DFT results

* reaction MoCp2Cl2* + Al(CH3)2* → MoCp2Cl* + Al(CH3)2Cl* on Mo(110): harmonic transition-state theory on RPBE//rev-vdW-DF2 (remark: only an estimate, as no saddle converged) log10 of the forward rate constant in s⁻¹ (200 °C, per site at unit coverages) 0.7, log10 of the forward rate constant in s⁻¹ (300 °C, per site at unit coverages) 2.7, log10 of the forward rate constant in s⁻¹ (400 °C, per site at unit coverages) 4.2, log10 of the backward rate constant in s⁻¹ (300 °C, per site at unit coverages) -14.0
* SiN:H (amorphous, H content 20 at.%, model Si44N62H26), reaction Si-N + HBr → Si-Br + H-N of one molecule with one Si-N bond, at one 1.79 Å bond picked for a low transition state, with the attacked Si bonded to 1 H and 3 N, and the leaving N to 1 H and 2 Si at angles of 119° and 126° to the bond: PBE0-D3(BJ) on r²SCAN+rVV10 geometries (remark: the same calculation in r2SCAN+rVV10 missed its lab check on reaction energies; the glass is a bond-switching model; the molecule falls apart with no barrier; the attacked bond doesn't fully break; includes a lasting rearrangement of the glass) reaction energy (from the free gas and the empty glass, negative if favourable) -0.95 eV
* reaction cyclo[C(CHC)CHCHCHCH]* → CHCHCHC(CH)CHC* on Rh(111) precovered with 3.0 I per nm², in-plane cell area 1.01 nm²: r²SCAN+rVV10//rev-vdW-DF2 (remark: not checked against measurements; the slab's lower magnetic state isn't used) reaction energy (each species adsorbed separately) 0.88 eV
* an isolated pair of neutral Cl and Zr atoms, lowest electronic state found, head-on collision, by centre-of-mass energy: scalar-relativistic r²SCAN (remark: not checked against measurements) distance of closest approach (at 300 eV) 0.795 Å, distance of closest approach (at 1000 eV) 0.540 Å, distance of closest approach (at 3000 eV) 0.3687 Å
* amorphous phase of In-Ga-Zn-O with 2:1:2 cation stoichiometry, Zn atom (neighbours O at 1.97, 1.99 and 2.05 Å; H at 1.63 Å; nearest metal Zn at 2.85 Å; 1.63 Å from the defect) at an O vacancy holding two H (charge 0; as two H on metals; the missing O was bonded to 1 In, 1 Ga and 2 Zn; nearest metals Zn at 2.0 Å, Zn at 2.0 Å, Ga at 2.5 Å, In at 2.8 Å and Zn at 3.1 Å): r2SCAN meta-GGA (remark: not checked against measurements; a learned potential made the glass; includes a lasting rearrangement of the glass; with the core hole its sign may differ) initial-state Zn 1s binding-energy shift (relative to its element's mean in the defect-free film) 0.98 eV, initial-state Zn 1s binding-energy shift (relative to the same atom without the defect) 0.79 eV
* an isolated pair of neutral He and Y atoms, lowest electronic state found: scalar-relativistic r²SCAN highest occupied orbital energy (0.07 Å apart) -4.21 eV, highest occupied orbital energy (0.1 Å apart) -4.03 eV, highest occupied orbital energy (0.125 Å apart) -3.94 eV, highest occupied orbital energy (0.15 Å apart) -4.06 eV, highest occupied orbital energy (0.2 Å apart) -3.91 eV, highest occupied orbital energy (0.25 Å apart) -3.90 eV
* amorphous In-Zn oxide (In:Zn = 1:5), In atom (neighbours O at 2.10, 2.13, 2.18, 2.25 and 2.30 Å; H at 2.05 Å; nearest metal Zn at 2.72 Å; 2.05 Å from the defect) at interstitial H (charge 0; as H on metal; nearest metals Zn at 1.8 Å, In at 2.0 Å, Zn at 2.8 Å, Zn at 2.9 Å and Zn at 3.0 Å): LAK on r²SCAN geometries (remark: a learned potential made the glass; the structure isn't a minimum in HSE06; the isotropic part lacks core polarization; this form is never the stable one in HSE06) isotropic ¹¹⁵In hyperfine coupling -170 MHz, principal ¹¹⁵In hyperfine value (smallest in size) -123 MHz, principal ¹¹⁵In hyperfine value (middle in size) -191 MHz, principal ¹¹⁵In hyperfine value (largest in size) -196 MHz
* ZB AlN containing 25% calcium and 25% silicon (cation basis), zero pressure, one Al24Ca12Si12N48 SQS: DFT (PBEsol) (remark: not checked against measurements) lattice constant a 4.526 Å